Computed values

Compound & Symmetry & System & Functional & Remark & Isotropic ⁶⁹Ga hyperfine coupling a [MHz] & Axial ⁶⁹Ga hyperfine coupling b (A∥ = a + 2b) [MHz] \\
\hline
wurtzite GaN & P6₃mc & Be–Be defect pair (Be_Ga–Be_Ga), charge -1, spin 1/2, about Cs symmetry, nucleus: Ga with 4 N at 1.95 Å, 5.13 Å from the atom with the most spin & PBEsol on HSE06 geometries & the isotropic part lacks core polarization & 2.04 & 2.04 \\